First-principles data

Fe<sub>7</sub>Co<sub>5</sub>Ni<sub>2</sub> (space group Cmmm, orthorhombic)
functional: PET-OMat-S (machine-learned potential)
lowest q = 0 optical phonon frequency ν<sub>opt</sub> (minus sign if imaginary): -82.94 1/cm